## 5-fold site on the GaF3(01-12) surface, ligand transfer F* + SiCl(CH3)3 → Cl* + SiF(CH3)3, which hands Cl to a top Ga atom (originally bonded to 5 F), in-plane supercell area: 2.01 nm2
rev-vdW-DF2//r2SCAN+rVV10 results
remark: not checked against measurements
most strongly bound state energy found, relative to the isolated reactants: -1.91 eV

## Ir in Fm-3m, step edge parallel to [1-12] between (110) terraces, vicinal model: unreconstructed (13 11 -1), single-height steps, terrace width = 13.3 Å
RPBE on rescaled PBEsol geometries results
remark: rough, as it depends on the slab's thickness; such dipoles came out smaller than the few measured ones
dipole moment per step-edge period μ_step (positive for a work function decrease): -0.019 D

## interstitial In near the interface of amorphous HfO2 on amorphous In3GaZn2O8, 5.3 Å into the amorphous HfO2 from interface 1, bonded to 6 O at charge +3, bonded to 1 Hf + 4 O at charge +1
DFT-HSE06 results
remark: one site in one model; shallow levels aren't counted; includes a wider rearrangement of the stack; the defect moves or rebonds away from this site; its depth differs with its charge
equilibrium charge state over the entire bandgap of amorphous In3GaZn2O8: 3 e

## N on O's site near the interface of amorphous Al2O3 on amorphous InGaZnO4, 1.4 Å into the amorphous Al2O3 from interface 2, at a site bonded to 3 Al
HISS results
remark: one site in one model; not converged with the cell's size; the same calculation in HSE06 missed its lab check
U_eff = E(q+1) + E(q−1) − 2E(q) at q = +1: -0.80 eV

## reaction RhCp(CO)* → Rh(CO)* + (Cp)* on Rh(111)
harmonic transition-state theory on r2SCAN+rVV10//rev-vdW-DF2 results
remark: the same calculation in rev-vdW-DF2 missed its lab check on barriers; an adsorbate's ring lies on the surface, and has nearly left its metal; DFT didn't follow the whole path; the slab's lower magnetic state isn't used
200 °C forward rate constant, log10(k/s⁻¹): 4.4
300 °C forward rate constant, log10(k/s⁻¹): 6.0
400 °C forward rate constant, log10(k/s⁻¹): 7.1

## non-crystalline In–Ga–Zn oxide with [In]:[Ga]:[Zn] = 3:2:1, Ga atom (neighbours O at 1.84, 1.84 and 1.88 Å; H at 1.65 Å; nearest metal In at 3.18 Å; 1.65 Å from the defect) at an O vacancy holding two H (charge 0; as two H on metals; the missing O was bonded to 2 In, 1 Ga and 1 Zn; nearest metals Zn at 1.7 Å, Ga at 2.0 Å, In at 2.8 Å, In at 2.8 Å and In at 3.2 Å)
DFT-r2SCAN results
remark: not checked against measurements; a learned potential made the glass; includes a lasting rearrangement of the glass; with the core hole its sign may differ
initial-state Ga 1s core-level shift (CLS) from the mean Ga binding energy in the defect-free film: 0.22 eV
initial-state chemical shift of the Ga 1s XPS binding energy from the same atom's defect-free value: 0.21 eV

## fully strained Al0.25Ga0.75N on (0001) GaN, N vacancy (charge -1; 1.0 Å into the Al0.25Ga0.75N from the interface at the Ga face (0001) of GaN; nearest its centre are Ga at 1.8 Å, Ga at 1.8 Å and Ga at 1.8 Å) in a stack
PBEsol on HSE06 geometries results
remark: atoms' shifts narrowly missed their lab check; one small model of the interface; the alloy is an ordered stand-in
mean initial-state N 1s core-level shift (CLS) in binding energy due to the defect for 4 atoms at 3.3 Å from its centre (higher in value of 2 inequivalent sets there): -0.49 eV

## TiBr4* → TiBr3* + Br* on Al3Ti(110), Al-terminated, 3.6 CH3CH(CH2)CH3 nm⁻² precoverage, periodic surface cell of 1.4 square nanometres
harmonic transition-state theory on r2SCAN+rVV10//rev-vdW-DF2 results
remark: the same calculation in rev-vdW-DF2 missed its lab check on clean surfaces' barriers; the program warned about an electronic state; an adsorbed state may be short-lived; the layer rearranges into a higher form than its reference, and a lower one may exist; may be too fast, as any rise to the separated fragments isn't counted
200 °C forward rate constant, log10(k/s⁻¹): 4.0
300 °C forward rate constant, log10(k/s⁻¹): 5.3
400 °C forward rate constant, log10(k/s⁻¹): 6.2